crystal & symmetry & system & functional & remark & residual resistivity ρ$_0$ [μΩ-cm] & ρ$_{res}$/c (c = defect concentration) [μΩ cm per % of sites] \\
\hline
WSi2 & I4/mmm & randomly placed P atoms on Si sites, 12.2 per 100 lattice sites, or 18% of the Si sites, atoms at rest, averaged over directions & r²SCAN + Kubo-Greenwood on PBEsol geometries & not checked against measurements; over 15% unsure, as the sampled cells differ; the extrapolation to zero broadening is over 20% unsure; the host has few or slow carriers, so it may be off severalfold & 30.8 & 2.5 \\